{"compound": "the reaction Ru(PhEt)(chd)* → Ru(chd)* + PhEt* on Ru(0001) precovered with 10.1 H per nm²", "system": "1.59 nm² cell, PhEt: ethylbenzene, chd: 1,3-cyclohexadiene", "method": "harmonic transition-state theory on rev-vdW-DF2", "remark": "this method missed its lab check on clean surfaces' barriers; the search may have missed a lower arrangement of the layer; the path may rise further; only an estimate, as no saddle converged; may be too fast, as any rise to the separated fragments isn't counted", "log10 of the rate constant of the forward reaction in s⁻¹ at 200 °C": -1.2, "log10 of the rate constant of the forward reaction in s⁻¹ at 300 °C": 1.2, "log10 of the rate constant of the forward reaction in s⁻¹ at 400 °C": 2.9}
{"compound": "reaction MoO2(acac)2* → MoO2(acac)* + acac* on Mo(321)", "system": "acac: acetylacetonate", "method": "harmonic transition-state theory on r2SCAN+rVV10//rev-vdW-DF2", "remark": "the same calculation in rev-vdW-DF2 missed its lab check on barriers; the barrier may be far too high, as the path may not begin at the reactant's lowest pose; the saddle is mainly another motion than the bond's breaking", "log10 of the rate constant of the forward reaction in s⁻¹ at 200 °C": -3.4, "log10 of the rate constant of the forward reaction in s⁻¹ at 300 °C": -0.6, "log10 of the rate constant of the forward reaction in s⁻¹ at 400 °C": 1.3, "log10 of the backward rate constant in site⁻¹ s⁻¹ at 300 °C and unit coverages": -21.6, "log10 of the reactive sticking coefficient at 300 °C": 0.0}
{"compound": "elementary step CH3CNHCH* + * → CH3CNCH* + H* on Ir(111)", "method": "harmonic transition-state theory on optB88-vdW//rev-vdW-DF2", "remark": "the same calculation in rev-vdW-DF2 missed its lab check on barriers", "log10 of the rate constant of the forward reaction in s⁻¹ at 200 °C": -6.4, "log10 of the rate constant of the forward reaction in s⁻¹ at 300 °C": -3.0, "log10 of the rate constant of the forward reaction in s⁻¹ at 400 °C": -0.6, "log10 of the backward rate constant in site⁻¹ s⁻¹ at 300 °C and unit coverages": 0.2}
{"compound": "reaction Rh(acac)(CO)2* → Rh(CH3C(O)CHC(CH2)O)(CO)2* + H* on Rh(211)", "system": "acac: acetylacetonate", "method": "harmonic transition-state theory on rev-vdW-DF2", "remark": "this method missed its lab check on barriers", "log10 of the rate constant of the forward reaction in s⁻¹ at 200 °C": 8.1, "log10 of the rate constant of the forward reaction in s⁻¹ at 300 °C": 8.8, "log10 of the rate constant of the forward reaction in s⁻¹ at 400 °C": 9.3, "log10 of the backward rate constant in site⁻¹ s⁻¹ at 300 °C and unit coverages": 6.0, "log10 of the reactive sticking coefficient at 300 °C": 0.0}
{"compound": "the reaction CH3I* → CH3* + I* on Si-terminated C49-TiSi2(021) (axes a < c < b)", "method": "harmonic transition-state theory on rev-vdW-DF2", "remark": "this method missed its lab check on barriers", "log10 of the rate constant of the forward reaction in s⁻¹ at 200 °C": 7.4, "log10 of the rate constant of the forward reaction in s⁻¹ at 300 °C": 8.4, "log10 of the rate constant of the forward reaction in s⁻¹ at 400 °C": 9.1, "log10 of the backward rate constant in site⁻¹ s⁻¹ at 300 °C and unit coverages": -8.7, "log10 of the reactive sticking coefficient at 300 °C": -2.4}
{"compound": "the reaction CH2C(CH)CH2* → CH2C(C)CH2* + H* on Al-terminated θ-CuAl2(001)", "method": "harmonic transition-state theory on r2SCAN+rVV10//rev-vdW-DF2", "remark": "the same calculation in rev-vdW-DF2 missed its lab check on barriers; the surface itself rearranges", "log10 of the rate constant of the forward reaction in s⁻¹ at 200 °C": -4.2, "log10 of the rate constant of the forward reaction in s⁻¹ at 300 °C": -1.1, "log10 of the rate constant of the forward reaction in s⁻¹ at 400 °C": 1.1, "log10 of the backward rate constant in site⁻¹ s⁻¹ at 300 °C and unit coverages": 2.8}
{"compound": "SiHF2(a) → SiF2(a) + H(a) on the Si-terminated (111) face of CoSi2", "method": "harmonic transition-state theory on optB88-vdW//rev-vdW-DF2", "remark": "the same calculation in rev-vdW-DF2 missed its lab check on barriers", "log10 of the rate constant of the forward reaction in s⁻¹ at 200 °C": 8.6, "log10 of the rate constant of the forward reaction in s⁻¹ at 300 °C": 9.2, "log10 of the rate constant of the forward reaction in s⁻¹ at 400 °C": 9.7, "log10 of the backward rate constant in site⁻¹ s⁻¹ at 300 °C and unit coverages": 8.7}